Computed values

We ran PBEsol on HSE06 geometries on a complex of an interstitial O atom and a Si vacancy defect in beta-trisilicon tetranitride (charge +3, spin 1/2, about C1 symmetry) and found that its sum of N atomic spin populations is 0.87 electrons, its sum of O atomic spin populations is 0.06 electrons and its sum of Si atomic spin populations is 0.06 electrons.
When a complex of a Si vacancy defect and O on the N site in sinoite (disilicon dinitride oxide) (charge 0, spin 1/2, about C1 symmetry) is calculated with r2SCAN on HSE06 geometries, the sum of N atomic spin populations is 0.89 electrons, the sum of O atomic spin populations is 0.07 electrons and the sum of Si atomic spin populations is 0.04 electrons.